An O atom (bonded to 1 In, 1 Ga and 2 Zn; 3.78 Å from the defect) at an O vacancy holding one H (charge -1; as H on metal; the missing O was bonded to 2 In, 1 Ga and 1 Zn; nearest metals Zn at 2.1 Å, Ga at 2.2 Å, In at 2.6 Å, Ga at 3.2 Å and In at 3.2 Å) in amorphous InGaZnO₄ with a low mass density of 4.75 g cm⁻³ was studied in r2SCAN (remark: not checked against measurements; a learned potential made the glass; it may ionize in a larger cell; metals trap two of the electrons, and in HSE06 such forms are almost never as stable as charge +1; includes a lasting rearrangement of the glass; without the cell's charged background, about 0.2 eV higher per unit of positive charge; with the core hole its sign may differ), where its initial-state chemical shift of the O 1s binding energy from its mean in the defect-free film equals 0.01 eV and its ΔE_B(O 1s, initial state) with respect to the same site in the defect-free cell equals -0.01 eV.